Task: estimate the r²SCAN result for Ti at the Σ11 (113)[1-10] symmetric tilt grain boundary in fcc Al (one solute atom per 0.93 nm²) (remark: this method missed its lab check; may depend on the cell's size).
Answer: segregation energy from a substitutional site in bulk Al (negative if bound) (most stable site) -0.08 eV